DFT results

InSc2Ag3Se6 in C2/m, #12
functional: r2SCAN+SOC
ΔHf: -0.95 eV per atom

TiZr2S2Se4 in P3m1, #156
functional: rVV10
cell volume per atom: 23.9 Å³/atom

AlB2-type BaGa2 in P6/mmm
functional: rev-vdW-DF2
cell volume per atom: 29.3 Å³/atom

BClBrI in P21/m, #11, at 2 GPa
functional: HSE06+D3
unit-cell parameter a: 6.281 angstrom
lattice parameter b: 6.582 angstrom
unit-cell edge length c: 6.277 angstrom
ρ: 3.682 g/cm3
average nearest-neighbor distance: 1.860 angstrom
shortest B nearest-neighbour distance: 1.724 angstrom

B2 AuMg in Pm-3m, +1.5% biaxial strain in the (001) plane
functional: WC
remark: without LO-TO splitting
highest-frequency Γ mode without LO–TO splitting: 213 cm^-1

RuMoGe in P-6m2, #187
functional: HSE06
frequency of the lowest Γ-point optical mode (negative values denote imaginary frequencies): 105.8 cm^-1

Mn3Te4 in R-3m, #166
functional: PET-OMat-S (machine-learned potential)
remark: doubtful: it includes the strain energy of another functional's geometry
ΔHf: -0.15 eV per atom

Ru2V in Immm, #71
functional: OFR2
density of electronic states g(E) within roughly 0.2 eV on either side of the Fermi level: 1.346 states/eV per atom
Fermi velocity averaged over the Fermi surface: 3.306 10⁵ m/s

CaBaBO3F in P-6, #174
functional: r2SCAN
static dielectric constant ε0: 12.2

SnPt2S4Se2 in P3m1, -3% uniaxial strain along [1-100]
functional: r2SCAN+D3(BJ)
strain energy: 8.561 meV atom⁻¹
uniaxial stress (tension positive): -4.284 GPa

La2O2Se in I4/mmm, #139, +1% biaxial strain parallel to (001), zero out-of-plane strain
functional: AM05
calculated min. direct gap: 2.484 eV

GaNi2Ta in P4/mmm, #123
functional: r2SCAN+rVV10
density of electronic states g(E) within roughly 0.2 eV on either side of the Fermi level: 0.660 states/eV per atom
Fermi velocity averaged over the Fermi surface: 4.858 10⁵ m/s

In2Ir2YMg in P-3m1, #164
functional: SevenNet-0 (machine-learned potential)
remark: doubtful: it relaxed to a cell whose proportions differ from the given one's by over 8%
cell volume per atom: 19.7 Å³/atom

AlGa2BSb4 in P-42m, #111
functional: PET-OMat-S (machine-learned potential)
elastic tensor component C44: 37.87 GPa
Poisson's ratio νH in the Hill approximation: 0.264
empirically predicted hardness HV: 4.610 GPa
aggregate compressional wave velocity VP: 4.313 km s⁻¹
vt (polycrystal): 2.441 km s⁻¹
Debye characteristic temperature from elastic data: 269.7 K

AlGa2P3 in P3m1, #156, (0001) plane strained biaxially by +1%
functional: CHGNet 0.3.0 (machine-learned potential)
strain energy: 1.323 meV atom⁻¹
average in-plane stress (tensile positive): 1.042 GPa

MoHf2N in Immm, #71
functional: LDA
density of electronic states g(E) within roughly 0.2 eV on either side of the Fermi level: 0.677 states/eV per atom
Fermi velocity averaged over the Fermi surface: 3.048 10⁵ m/s

CuRh2Ge in Fm-3m, #225
functional: PET-OMAD-S (machine-learned potential)
cell volume per atom: 12.9 Å³/atom

Pd2Mn in C2/m, #12
functional: PBEsol
remark: not the ground state
K0: 167 GPa

A15 Mo3Sn in Pm-3n, -3% biaxial strain in the (001) plane
functional: HSE06
density of electronic states g(E) within roughly 0.2 eV on either side of the Fermi level: 0.443 states/eV per atom
strain energy: 49.01 meV atom⁻¹
average in-plane stress (tensile positive): -16.83 GPa

PtRuZrSc in F-43m, #216
functional: LDA
density of electronic states g(E) within roughly 0.2 eV on either side of the Fermi level: 0.721 states/eV per atom
Fermi velocity averaged over the Fermi surface: 4.465 10⁵ m/s

AlMo2VN4 in P3m1, #156
functional: AM05
density of electronic states g(E) within roughly 0.2 eV on either side of the Fermi level: 0.556 states/eV per atom

CuScOS in P4/nmm, #129, at 5 GPa
functional: r2SCAN
unit-cell parameter a: 3.585 angstrom
unit-cell edge length c: 8.100 angstrom
ρ: 4.994 g/cm3
average nearest-neighbor distance: 2.213 angstrom
⟨d⟩ from the Sc site to its 4 NNs: 2.067 angstrom

GaNb2Hf2 in I4/mmm, #139
functional: HISS
cell volume per atom: 19.0 Å³/atom

AuBa2O2I in R-3m, #166
functional: r2SCAN
cell volume per atom: 28.8 Å³/atom

CuZnBa2 in P4/mmm, #123
functional: rev-vdW-DF2
remark: doubtful
Fermi velocity averaged over the Fermi surface: 3.616 10⁵ m/s

WSc6O12 in R-3, #148, lattice parameters set to Ti6WO12 values
functional: r2SCAN+D3(BJ)
calculated min. direct gap: 3.694 eV

AsNS2F6 in C2/m, #12
functional: LDA
calculated min. direct gap: 2.452 eV

GeSbS3 in R-3, #148
functional: LDA
K0: 37 GPa

Cs2SeF2Cl4 in I4/mmm, +2.25% uniaxial strain along [110], other dimensions held
functional: HSE06
remark: without LO-TO splitting
highest-frequency Γ mode without LO–TO splitting: 473 cm^-1

FrLiHgS2 in I-4m2, +2.25% shear strain between [110] and [001]
functional: r2SCAN+D3(BJ)
calculated min. direct gap: 1.575 eV

Zr2Zn in I4/mmm
functional: PBEsol
cell volume per atom: 19.7 Å³/atom

Mo3Si2 in P4/mbm, #127
functional: PET-MAD-S 1.6 (machine-learned potential)
ΔHf: -0.23 eV per atom